CuAgB2S4 in I-4, No. 82 | mBJ | directional harmonic mean hole mass ⟨1/mh*⟩⁻¹: 1.358 m₀
Ta3Nb4Mn in P4/mmm, No. 123, (110) face, 6.8 Å thick | HISS | theoretical Eg: 0.00 eV
IrCo3Ni in Cm | PET-OMat-S (machine-learned potential) | Voigt–Reuss–Hill shear modulus: 111.0 GPa | aggregate Young's modulus Y (VRH): 283.8 GPa | Voigt-Reuss-Hill Poisson ratio ν_VRH: 0.278 | longitudinal sound velocity vl (polycrystalline): 5.499 km/s | transverse wave speed cT in a polycrystalline solid: 3.050 km/s | θD from the mean sound velocity: 443.0 K
europium hafnate pyrochlore, nitrogen replacing oxygen (N_O) (next to 4 Eu), substituted fraction x = 1/28 | r²SCAN | near-Fermi-level density of states (DOS, window half-width ≈ 0.4 eV): 0.247 states/eV per atom | spin polarization ratio near the Fermi energy: 98.34 % | total magnetic moment per cell: 47 μB | maximum spin magnetic moment on a single atom: 6.074 μB